When a surface Y atom (bonded to 5 O, and to 2 O of the adsorbate; 1.4 Å below the adsorbate-free surface's top heavy atom) beside reacted acetylacetone (enol) (split into C5H7O2 (on Y) and H (on O)) on surface-fluorinated bixbyite Y2O3(111) (3.1 F_br/nm²) (coverage 0.52 per nm²) is calculated with r2SCAN on r2SCAN+rVV10 geometries (remark: other products may be lower), the Q_Bader of Y (ground state) is 2.25 e and the Y Bader charge (core-hole state, incl. hole charge) is 2.57 e.